DD-RSH-CAM gives Sc on In's site in InAlP2 in P-4m2 a distance from the Sc atom to its nearest neighbour, P (charge 0) of 2.52 Å and a displacement of the Sc atom from the lattice site (charge 0) of 0.01 Å.